First-principles data

Compound  System  Functional  Remark  log10 of the reaction rate per free site in s⁻¹ from the gas phase at 1 Torr and 25 °C  log10 of the reaction rate per free site in s⁻¹ from the gas phase at 1 Torr and 250 °C  log10 of the reaction rate per free site in s⁻¹ from the gas phase at 1 Torr and 600 °C
Si(100)-(2×1), with one Cl on each dimer atom  etch step Cl2(g) → Cl (on the site's neighbour Si) + Cl (on the site's own Si), with the surface's Si-Si (the named bond) parted (the first reaction of Cl2 near the Si-Si dimer bond of (*O)(*Si)(*SiCl)SiCl; O inserted in one of its back bonds), 1.18 nm² cell  transition-state theory on RPBE//r2SCAN+rVV10  r2SCAN+rVV10 missed its lab check on barriers; another bond may react more easily  -18.1  -9.3  -4.4